crystal	case	method	remark	result
substrate-free Hf$_{0.5}$Zr$_{0.5}$O$_{2}$ film 7 cation layers thick, cut parallel to the (100) plane of the tetragonal P42/nmc crystal	bare slab with cations ordered in alternating Hf and Zr planes, Miller indices for a 3.6 × 3.6 × 5.2 Å cell	PBEsol on r2SCAN+rVV10 geometries	not checked against measurements; the film left that phase as it relaxed, and what it became depends on the search	surface excess energy per unit area relative to the parent crystal, averaged over both sides 1.423 J m⁻²; energy difference E − E$_{m}$ (m: bulk monoclinic P21/c phase) 577.3 meV per cation; absolute difference in E$_{vac}$ between the top and bottom surfaces 0.00 eV
a free-standing (111) film of 8 cation layers cut from polar orthorhombic (Pca21) HfO2	polar axis c, with 4 × (O replaced by 2 F) on each face per 45 Å² cell	LDA on r2SCAN+rVV10 geometries	not checked against measurements; includes the effect of the field from its faces' net charge	surface excess energy per unit area, averaged over the top and bottom surfaces and referenced to the crystal and free HF and H$_{2}$O at 0 K -0.818 J m⁻²; formation energy relative to bulk monoclinic P21/c and gas-phase HF and H$_{2}$O at 0 K -94.7 meV per cation; ΔE per O → 2 F exchange vs. the bare slab (HF in, H$_{2}$O out, negative if favorable) -1.825 eV
a free-standing (001) film of 6 cation layers cut from polar orthorhombic (Pca21) ZrO2	polar axis c, with 2 H2O taken up on each face per 27 Å² cell, faces named by its polarization as cut	one-shot HSE06 on r2SCAN+rVV10 orbitals and geometries	not checked against measurements; the film left that phase as it relaxed, and what it became depends on the search	surface excess energy per unit area relative to the parent crystal and gaseous H$_{2}$O at 0 K, averaged over both sides -0.159 J m⁻²; energy measured from the monoclinic (P21/c) bulk and a reservoir of free H$_{2}$O at 0 K 18.3 meV per cation